DFT (PBEsol) predicts that the band of the C-H stretch of CH bonded to two C and Ru (5 modes per cell) at the reacting site after the step O-H* + RuCp2 → O-Ru(C5H5)* + CpH on hydroxylated α-Al2O3(0001), with 15.3 bridging OH per nm² (1.4 nm² cell) (remark: not checked against measurements; the product may have lower forms) has an IIR per cell (E ⊥ surface) of 4.9 km/mol.

HSE06 on r²SCAN geometries gives a Zn atom (bonded to 4 O; 3.93 Å from the defect) at an O vacancy holding two H (charge +2; as one H on metal and a hydroxyl; the missing O was bonded to 4 In; nearest metals In at 2.2 Å, In at 2.2 Å, In at 2.5 Å, Zn at 3.0 Å and In at 3.1 Å) in amorphous InGaZnO_x (In/Ga/Zn molar ratio 2/1/3) (remark: such values missed their lab check; a learned potential made the glass; includes a lasting rearrangement of the glass) a ⁶⁷Zn quadrupole coupling constant (C_Q) of -13.2 MHz.

r2SCAN meta-GGA predicts that a nearest-neighbor Si(Zr)–La(Zr) pair in monoclinic zirconium oxide (space group P21/c, no. 14) (charge -1, C1 symmetry, local vibrational mode: the 3rd highest of 3) (remark: its lab check passed, but had no case like this; may lie within the host's longitudinal optical band) has a harmonic frequency of 828 1/cm and an ω_harm (defect ²⁸Si → ³⁰Si) of 820 1/cm.

RPBE//r²SCAN+rVV10 gives the reaction Cl(g) → Cl(surface) on initially clean Au(111) after adsorption of 10.3 Cl atoms per nm² (cell area 0.87 nm²) (remark: r2SCAN+rVV10 missed its lab check; a rebuilt layer, which a real surface needn't reach) a ΔEr averaged over coverage from 0 to this value of -1.70 eV.

r²SCAN ΔSCF on r²SCAN+rVV10 geometries gives a surface Ti atom (bonded to 6 O; 1.4 Å below the adsorbate-free surface's top heavy atom) beside the adsorbed product of the step O-Ti(OEt)3* + H2O → O-Ti(OH)(OEt)2* + EtOH (earlier: Ti(OEt)4 monomer binds at O-H and loses OEt as EtOH) on OH-terminated anatase TiO2(001) (4.7 terminal OH nm⁻²) (surface coverage 0.78 nm⁻²) (remark: its lab check passed, but had no case like this; the real surface's full reconstruction is left out; the product may have lower forms; less sure for a transition metal in a compound) a XPS chemical shift of Ti 2p3/2 from the substrate component of -0.40 eV, an initial-state term of ΔEB(Ti 2p3/2) relative to the substrate line of -0.62 eV and a final-state contribution to the Ti 2p3/2 core-level shift relative to the substrate peak of 0.22 eV.

r2SCAN meta-GGA gives a Zn atom (bonded to 4 O; 2.97 Å from the defect) at interstitial H (charge -1; as H on metal; nearest metals Zn at 1.7 Å, In at 1.9 Å, Zn at 2.8 Å, Zn at 3.0 Å and Zn at 3.4 Å) in amorphous In-Zn oxide (In:Zn = 2:1) (remark: not checked against measurements; a learned potential made the glass; usually not the lowest form at this charge; includes a lasting rearrangement of the glass; without the cell's charged background, about 0.2 eV higher per unit of positive charge; with the core hole its sign may differ) an initial-state Zn 1s core-level shift (CLS) from the mean Zn binding energy in the defect-free film of -0.38 eV and a Zn 1s BE shift (initial state only, same atom, defective minus pristine) of -0.08 eV.

rev-vdW-DF2 predicts that the reaction Ti(N(CH3)2)2Cl2* → Ti(N(CH3)2)2Cl* + Cl* on Al-terminated γ-TiAl(110) precovered with 6.6 H per nm² (A = 1.37 nm²) (remark: this method missed its lab check on clean surfaces' barriers; counts from the reactant's rearranged layer) has a saddle-point energy with respect to the gaseous reactant of -2.04 eV and a TS energy shift, covered minus clean surface, gas-referenced of -0.28 eV.

HSE06 hybrid DFT predicts that a nearest-neighbor Vac(C)–Al(C) pair in diamond (carbon) (overall spin moment 0 μB when the defect charge is +1, 1 μB when it is 0) (remark: such values missed their lab check) has an emission FWHM at 0 K for electron capture in charge state +1 of 0.23 eV and an emission linewidth at 0 K for hole capture by the 0 charge state of 0.24 eV.

r²SCAN+rVV10 predicts that the etch step (*Si)2(*SiCl)Si• + Cl2(g) → (*Si)2(*SiCl)SiCl + Cl(g) (the dangling bond taking Cl from Cl2) on Si(100)-2×1 with the dangling bond of every dimer atom saturated by one Cl (in-plane cell area of 1.18 nm²) has a bond length d_Si–Cl in the product for the bond formed in the reaction of 2.06 Å.

r²SCAN on HSE06 geometries gives C on B's site next to a vacancy of B in BN (space group F-43m) (charge -1, spin 1/2, about Cs symmetry, nucleus: B with 4 N at 1.48 to 1.60 Å, 3.05 Å from the atom with the most spin, mean of 2 alike) an e²qQ/h for ¹¹B of -1.22 MHz and an integrated spin magnetization in the atom's Voronoi volume of -0.002 electrons.

harmonic transition-state theory on r²SCAN+rVV10//rev-vdW-DF2 predicts that dissociation of adsorbed AlI into adsorbed Al and I on Al/Rh-terminated RhAl(110) precovered with 8.9 O per nm² (A = 1.01 nm²) (remark: the same calculation in rev-vdW-DF2 missed its lab check on clean surfaces' barriers; the surface itself rearranges; may include a further rebuilding of the surface) has a log10 of the rate constant of the forward reaction in s⁻¹ at 200 °C of 2.7, a log10 of the rate constant of the forward reaction in s⁻¹ at 300 °C of 4.4, a log10 of the rate constant of the forward reaction in s⁻¹ at 400 °C of 5.6 and a log10(k_rev/s⁻¹) at 300 °C, per site at unit coverages of 3.2.

DFT (PBEsol) predicts that zinc blende ZnO doped with Si on 4.17% of cation sites, charge-compensated by cation vacancies on 4.17% of cation sites (relaxed lattice parameters and positions (zero stress), one Zn44Si2O48 SQS, no configurational averaging) (remark: not checked against measurements) has an energy difference from the wurtzite phase, E − E_wurtzite of 15.4 meV per formula unit.

r²SCAN + Kubo-Greenwood on PBEsol geometries predicts that randomly distributed substitutional Nb on Ir sites in iridium (space group Fm-3m, no. 225) (N_defects/N_sites = 5.8/100, static ions, directional average) (remark: spin-orbit coupling, which is left out, would probably raise it) has an electrical resistivity in the T → 0 limit of 17.1 uOhm cm and a ρ_res/c (c = defect concentration) of 3.0 μΩ cm per % of sites.

PBE0-D3(BJ)/SMD//B3LYP-D4 predicts that aqueous-phase scission of the germanium–silicon bond in GeH2F-SiH3 (a molecular model for SiGe) by the HF2⁻ ion (extra explicit waters: 3, etchant: 1 M, mechanism: associative) (remark: this method missed its lab check; no saddle was found, so a constrained structure stands in for it) has a ΔG_TS1 referenced to the separate reactants (Ge–F bond making and H transfer, T = 25 °C) of 32.6 kJ/mol and a G_rel(TS2) at 25 °C (Ge–Si bond rupture, isolated reactants = 0) of 152.9 kJ/mol.

r²SCAN-D4//ωB97X-D3(BJ) predicts that gas-phase ligand exchange between WH(O)Cl3 and SiH4 to form WH2(O)Cl2 and SiH3Cl (remark: not checked against measurements) has an enthalpy of reaction at 298 K of -3.5 kJ/mol.

RPBE//r²SCAN+rVV10 gives the reaction Hf(OCH3)3* + F* + CH3OH(g) → Hf(OCH3)4* + HF(g) at a top Hf atom (originally bonded to 6 F; already out on the surface, 6.3 Å from its lattice site) on fluorinated (-111) surface of monoclinic HfO2 with 18.3 F atoms per nm² (reconstructed surface, 1.31 nm² cell) (remark: not checked against measurements; includes a rearrangement of the surface; the surface has many rebuilt forms, and lower ones may exist; the surface is metastable, as it has a lower form) a reaction energy of the ligand uptake step of 0.76 eV.

DFT (PBEsol) gives the band of the symmetric Ru-C stretch of CH2 bonded to C and two Ru (one mode per cell) at the reacting site after the step Et* → CH2=CH2* + H* (earlier: Et is adsorbed alone) on uncovered (0001) face of ruthenium (simulation cell of 1.0 nm²) (remark: such values missed their lab check in r2SCAN+rVV10; the product may have lower forms) a harmonic vibrational frequency of 411 1/cm.

HISS gives interstitial H in amorphous In-W-Zn oxide (In:W:Zn = 3:1:2) (155-atom sample no. 5) (remark: a learned potential made the glass; not checked against measurements) a level depth EC − ε(+1/-1) with each charge at its own most stable site (charge -1 limited to the hydride form) of 0.09 eV and a depth of the thermodynamic transition level ε(+1/-1) below the CBM, using the most stable site for each charge of 0.89 eV.

RPBE gives diffusion of the pair of substitutional Zr and a vacancy on Si sites along the (112)[1-10] symmetric tilt grain boundary in C11b WSi2 (remark: not checked against measurements) a segregation energy relative to the same defect in bulk WSi2 (negative = favourable) of -2.86 eV.

HSE06 hybrid DFT predicts that substitutional B on the Si site near the Si(001) surface covered with HfO2 (at a depth of 3.1 Å in Si, measured from interface 1 between its upper (001) face and HfO2) (remark: one site in one model; this method missed its lab check) has a 0/-1 trap level above the silicon valence band edge of 0.13 eV.

r²SCAN on r²SCAN+rVV10 geometries predicts that the reaction Si-H + HBr → Si-Br + H2 of one molecule with one Si-H bond in hydrogenated amorphous silicon, with 10% H (modelled as H12Si108) (mean over 3 typical bonds) (remark: the same calculation in r2SCAN+rVV10 missed its lab check on reaction energies; a learned potential made the glass; some cells of the glass have a lower form) has a reaction energy (relative to the gas-phase molecule and pristine glass, by-product in the gas phase, negative if exothermic) of 0.02 eV.

PBEsol ΔSCF on r²SCAN+rVV10 geometries gives a surface Pd atom (bonded to H and 9 Pd; level with the adsorbate-free surface's top heavy atom; one of 6 alike) beside reacted SiH3(NiPr2) (split into C6H14NSi (on Pd) and 3 × H (on Pd)) on uncovered (111) face of palladium (surface coverage 0.95 nm⁻²) (remark: its lab check passed, but had no case like this; other products may be lower) a Pd 3d5/2 binding energy (referenced to the Fermi level, calibrated to one measured line) of 335.07 eV and a XPS chemical shift of Pd 3d5/2 from the substrate component of -0.02 eV.

DFT (PBEsol) gives Pd2 cluster adsorbed on clean RuO2(110) (energetically preferred flat adsorption geometry) (remark: the slab's magnetism may be an artefact) a minimum Pd-Pd interatomic distance in the cluster of 2.64 Å, a minimum distance to surface O atoms of 2.03 Å, a Bader net charge on the supported cluster (positive = electron-deficient) of 0.53 e, a Σm_Hirshfeld over the cluster atoms (spin only) of 0.0 μB and a cluster–support adhesion energy, E_adh (gas-phase cluster fixed in the adsorbed geometry as reference, positive for binding) of 4.34 eV.

LAK on r²SCAN geometries predicts that an In atom (bonded to 5 O; 3.29 Å from the defect) at interstitial H (charge +1; as a hydroxyl; nearest metals In at 2.5 Å, In at 2.6 Å, In at 2.6 Å, In at 2.7 Å and Ga at 2.8 Å) in amorphous InGaZnO_x (In/Ga/Zn molar ratio 4/1/1) (remark: such values missed their lab check, which had only other elements; a learned potential made the glass) has a nuclear quadrupole interaction constant C_Q(¹¹⁵In) of 182 MHz.